First-principles data

compound & symmetry & theory & net spin moment [μ_B/atom] \\
\hline
tetragonal Rb3Ga5Al4 & No. 119 & r2SCAN & 0.00 \\
La5ThIn2 & P4/mmm & r2SCAN & 0.00 \\
orthorhombic LiZn3 & No. 63 & r2SCAN & 0.00 \\
NaRaCoH6 & F-43m & r2SCAN & 0.00 \\
orthorhombic LuMg2Ni & No. 63 & r2SCAN & 0.00 \\
rhombohedral Na2Cd(CO3)2 & No. 148 & HSE06+D3 & 0.00 \\
tetragonal LaPd2Be2C & No. 139 & r2SCAN & 0.00 \\
CaI3(SCN) & P21/m & r²SCAN+rVV10 & 0.00 \\
SrPtSbH & P3m1 & r2SCAN & 0.00 \\
trigonal Hg3AsS4Cl & No. 159 & r²SCAN+rVV10 & 0.00 \\
(NO)(ClF2) & P21/m & HSE06+D3 & 0.00 \\
monoclinic titanium diphosphide & No. 12 & PBEsol & 0.00 \\
half-Heusler ScPdSb & - & r²SCAN+rVV10 & 0.00 \\
CsPb2Ta3O10 & Amm2 & r2SCAN & 0.00 \\
tetragonal Li2Zn3SiAs4 & No. 121 & r2SCAN & 0.00 \\
tetragonal BaNi2Ge2 & No. 139 & r2SCAN & 0.00 \\
monoclinic Th2As2O & No. 14 & r2SCAN & 0.00 \\
rhombohedral K2Ta4O11 & No. 167 & r2SCAN & 0.00 \\
Pb2ZrTiO6 & P4mm & r²SCAN+rVV10 & 0.00 \\
tetragonal LaBiO2Cl2 & No. 129 & r2SCAN & 0.00 \\
triclinic MgMnBr5 & No. 1 & r²SCAN+rVV10 & 0.00 \\
hexagonal IrPt2B3 & No. 194 & r2SCAN & 0.00 \\
Sr2Cl & P-3m1 & r2SCAN & 0.32 \\
Ba2GaBi & Amm2 & r2SCAN & 0.00 \\